In2S [P-3m1] was studied in r2SCAN, where its superconducting gap variation across the Fermi surface (r2SCAN, SOC-corrected where applicable) equals 32 %, its intrinsic London penetration depth from r²SCAN, with any correction for spin-orbit coupling equals 58 nm, its ξ0 (clean limit, r2SCAN + any SOC correction) equals 81 nm, its λep⟨(ħω)²⟩ in r²SCAN, including any correction for spin–orbit coupling equals 154 meV², its logarithmic average phonon frequency ω_log in r2SCAN, including any spin-orbit correction equals 9.5 meV and its pair-breaking current density in the absence of defects equals 37 MA/cm².

Y6Al2N [Fm-3m] was studied in r2SCAN, where its superconducting gap variation across the Fermi surface (r2SCAN, SOC-corrected where applicable) equals 77 %, its intrinsic London penetration depth from r²SCAN, with any correction for spin-orbit coupling equals 96 nm, its ξ0 (clean limit, r2SCAN + any SOC correction) equals 49 nm, its λep⟨(ħω)²⟩ in r²SCAN, including any correction for spin–orbit coupling equals 409 meV² and its ωln equals 17.1 meV.

Within r2SCAN, Sc2SeS [R-3m] is found to have a superconducting gap variation across the Fermi surface (r2SCAN, SOC-corrected where applicable) of 72 %, an intrinsic London penetration depth from r²SCAN, with any correction for spin-orbit coupling of 63 nm, a ξ0 (clean limit, r2SCAN + any SOC correction) of 361 nm, a λep⟨(ħω)²⟩ in r²SCAN, including any correction for spin–orbit coupling of 209 meV² and a logarithmic average phonon frequency ω_log in r2SCAN, including any spin-orbit correction of 17.5 meV.

Within r2SCAN, CaGe3 [I4/mmm] is found to have a superconducting gap variation across the Fermi surface (r2SCAN, SOC-corrected where applicable) of 22 %, an intrinsic London penetration depth from r²SCAN, with any correction for spin-orbit coupling of 58 nm, a ξ0 (clean limit, r2SCAN + any SOC correction) of 66 nm, a λep⟨(ħω)²⟩ in r²SCAN, including any correction for spin–orbit coupling of 168 meV² and a logarithmic average phonon frequency ω_log in r2SCAN, including any spin-orbit correction of 10.8 meV.

Zr4N3 [C2/m] was studied in r2SCAN, where its superconducting gap variation across the Fermi surface (r2SCAN, SOC-corrected where applicable) equals 47 %, its intrinsic London penetration depth from r²SCAN, with any correction for spin-orbit coupling equals 60 nm, its ξ0 (clean limit, r2SCAN + any SOC correction) equals 372 nm, its λep⟨(ħω)²⟩ in r²SCAN, including any correction for spin–orbit coupling equals 617 meV² and its logarithmic average phonon frequency ω_log in r2SCAN, including any spin-orbit correction equals 27.8 meV.

Within r2SCAN, rock-salt YS [Fm-3m] is found to have a superconducting gap variation across the Fermi surface (r2SCAN, SOC-corrected where applicable) of 62 %, an intrinsic London penetration depth from r²SCAN, with any correction for spin-orbit coupling of 37 nm, a ξ0 (clean limit, r2SCAN + any SOC correction) of 165 nm, a λep⟨(ħω)²⟩ in r²SCAN, including any correction for spin–orbit coupling of 235 meV² and a logarithmic average phonon frequency ω_log in r2SCAN, including any spin-orbit correction of 14.6 meV.

Zr4BN3 [Pm-3m] was studied in r2SCAN, where its superconducting gap variation across the Fermi surface (r2SCAN, SOC-corrected where applicable) equals 59 %, its intrinsic London penetration depth from r²SCAN, with any correction for spin-orbit coupling equals 46 nm, its ξ0 (clean limit, r2SCAN + any SOC correction) equals 120 nm, its λep⟨(ħω)²⟩ in r²SCAN, including any correction for spin–orbit coupling equals 1058 meV² and its logarithmic average phonon frequency ω_log in r2SCAN, including any spin-orbit correction equals 31.6 meV.

Sr3Ni4Cu2P6 [Immm] was studied in r2SCAN, where its superconducting gap variation across the Fermi surface (r2SCAN, SOC-corrected where applicable) equals 55 %, its λL (clean limit) equals 65 nm, its ξ0 (clean limit, r2SCAN + any SOC correction) equals 278 nm, its λep⟨(ħω)²⟩ in r²SCAN, including any correction for spin–orbit coupling equals 245 meV² and its logarithmic average phonon frequency ω_log in r2SCAN, including any spin-orbit correction equals 16.2 meV.

TiNb4Mo3 [Pmmm] was studied in r2SCAN, where its superconducting gap variation across the Fermi surface (r2SCAN, SOC-corrected where applicable) equals 59 %, its intrinsic London penetration depth from r²SCAN, with any correction for spin-orbit coupling equals 43 nm, its ξ0 (clean limit, r2SCAN + any SOC correction) equals 87 nm, its λep⟨(ħω)²⟩ in r²SCAN, including any correction for spin–orbit coupling equals 283 meV² and its logarithmic average phonon frequency ω_log in r2SCAN, including any spin-orbit correction equals 18.1 meV.

Within r2SCAN, BaZnIn [C2/m] is found to have a superconducting gap variation across the Fermi surface (r2SCAN, SOC-corrected where applicable) of 29 %, an intrinsic London penetration depth from r²SCAN, with any correction for spin-orbit coupling of 83 nm, a ξ0 (clean limit, r2SCAN + any SOC correction) of 47 nm, a λep⟨(ħω)²⟩ in r²SCAN, including any correction for spin–orbit coupling of 79 meV², a logarithmic average phonon frequency ω_log in r2SCAN, including any spin-orbit correction of 7.2 meV and a pair-breaking current density in the absence of defects of 31 MA/cm².

La3ZrO [Pm-3m] was studied in r2SCAN, where its superconducting gap variation across the Fermi surface (r2SCAN, SOC-corrected where applicable) equals 56 %, its λL (clean limit) equals 67 nm, its ξ0 (clean limit, r2SCAN + any SOC correction) equals 108 nm, its λep⟨(ħω)²⟩ in r²SCAN, including any correction for spin–orbit coupling equals 97 meV² and its logarithmic average phonon frequency ω_log in r2SCAN, including any spin-orbit correction equals 9.9 meV.

Sc5AsSe4 [Immm] was studied in r2SCAN, where its superconducting gap variation across the Fermi surface (r2SCAN, SOC-corrected where applicable) equals 64 %, its intrinsic London penetration depth from r²SCAN, with any correction for spin-orbit coupling equals 48 nm, its ξ0 (clean limit, r2SCAN + any SOC correction) equals 168 nm, its λep⟨(ħω)²⟩ in r²SCAN, including any correction for spin–orbit coupling equals 192 meV² and its ωln equals 15.4 meV.

Within r2SCAN, PrNiZn4 [P-6m2] is found to have a superconducting gap variation across the Fermi surface (r2SCAN, SOC-corrected where applicable) of 59 %, an intrinsic London penetration depth from r²SCAN, with any correction for spin-orbit coupling of 52 nm, a ξ0 (clean limit, r2SCAN + any SOC correction) of 346 nm, a λep⟨(ħω)²⟩ in r²SCAN, including any correction for spin–orbit coupling of 102 meV² and an ωln of 12.1 meV.

Within r2SCAN, Sc4AsS3 [I4/mmm] is found to have a superconducting gap variation across the Fermi surface (r2SCAN, SOC-corrected where applicable) of 77 %, an intrinsic London penetration depth from r²SCAN, with any correction for spin-orbit coupling of 45 nm, a ξ0 (clean limit, r2SCAN + any SOC correction) of 372 nm, a λep⟨(ħω)²⟩ in r²SCAN, including any correction for spin–orbit coupling of 256 meV² and a logarithmic average phonon frequency ω_log in r2SCAN, including any spin-orbit correction of 19.9 meV.

Nb5N4 [I4/m] was studied in r2SCAN, where its superconducting gap variation across the Fermi surface (r2SCAN, SOC-corrected where applicable) equals 38 %, its intrinsic London penetration depth from r²SCAN, with any correction for spin-orbit coupling equals 68 nm, its ξ0 (clean limit, r2SCAN + any SOC correction) equals 10 nm, its λep⟨(ħω)²⟩ in r²SCAN, including any correction for spin–orbit coupling equals 948 meV² and its logarithmic average phonon frequency ω_log in r2SCAN, including any spin-orbit correction equals 14.1 meV.

Nb4CoP [P4/mcc] was studied in r2SCAN, where its superconducting gap variation across the Fermi surface (r2SCAN, SOC-corrected where applicable) equals 27 %, its intrinsic London penetration depth from r²SCAN, with any correction for spin-orbit coupling equals 104 nm, its ξ0 (clean limit, r2SCAN + any SOC correction) equals 70 nm, its λep⟨(ħω)²⟩ in r²SCAN, including any correction for spin–orbit coupling equals 277 meV² and its logarithmic average phonon frequency ω_log in r2SCAN, including any spin-orbit correction equals 19.9 meV.